Calculated properties

Q: What does a mean-field microkinetic model on rev-vdW-DF2 (worse than guessing on published processes) give for thermal ALD of Rh on Rh(111) from Rh(CH2CHCH2)(CO)2, then NH3, then H2 (doses: 10 Pa for 2 s then 100 Pa for 10 s then 100 Pa for 10 s, with 5 s purges) (remark: this model missed its lab check; the model has no sink for the precursor's carbon, so any that stays limits growth; self-limited growth)?
A: The net Rh growth per cycle (100 °C) is 0.35 atoms/nm² and the net Rh growth per cycle (200 °C) is 3.9 atoms/nm².

Q: What does HSE06 on r²SCAN geometries give for the 90 O atoms in amorphous multicomponent oxide with In, Ga and Zn cations in a mole ratio of 1:1:2 (pristine, quenched model 5) (remark: such values missed their lab check; a learned potential made the glass)?
A: The mean size of the quadrupole coupling C_Q of ¹⁷O (over all) is 3.82 MHz, the mean size of the quadrupole coupling C_Q of ¹⁷O (over the 42 bonded to 3 metals) is 5.07 MHz and the mean size of the quadrupole coupling C_Q of ¹⁷O (over the 48 bonded to 4 metals) is 2.73 MHz.

Task: estimate the r²SCAN with half a core hole result for an O atom (neighbours Ga at 1.86 Å (which has 4 O), In at 2.13 Å (5 O), In at 2.21 Å (5 O); 2.43 Å from the defect) at an O vacancy (charge +2; the missing O was bonded to 3 In and 1 Ga; nearest metals In at 2.2 Å, Ga at 2.3 Å, In at 2.3 Å, In at 2.8 Å and Ga at 3.1 Å) in a-InGaO (In:Ga = 3:1) (broadening = 1 eV, energy calibrated to expt. ZnO peak) (remark: not checked against measurements; a learned potential made the glass).
Answer: peak cross-section of the O K-edge absorption (1st of 3 peaks) 1.01 Mb, peak cross-section of the O K-edge absorption (2nd of 3 peaks) 0.92 Mb and peak cross-section of the O K-edge absorption (3rd of 3 peaks) 0.95 Mb

Q: What does harmonic transition-state theory on RPBE//rev-vdW-DF2 give for Cl atom transfer from adsorbed SiCl3I to the Si-terminated Mo3Si(110) surface, leaving SiCl2I* (remark: an adsorbed state has a lower form, perhaps behind a barrier; DFT didn't follow the whole path; the reactant is unbound in this method, so this means little)?
A: The log10 of the forward rate constant in s⁻¹ (200 °C) is 9.3, the log10 of the forward rate constant in s⁻¹ (300 °C) is 9.9 and the log10 of the forward rate constant in s⁻¹ (400 °C) is 10.2.